Ca2ZnCdAs2 [P2/m]
functional: MACE-MPA-0 (machine-learned potential)
polycrystalline shear modulus in the Voigt-Reuss-Hill approximation: 18.90 GPa
Young's modulus E in the Hill approximation: 49.68 GPa
highest Γ-point phonon frequency of the simulation cell: 192.2 cm^-1
isotropic Poisson ratio (VRH): 0.314
longitudinal sound velocity vl (polycrystalline): 3.924 km s⁻¹
S-wave velocity of the polycrystalline material: 2.042 km s⁻¹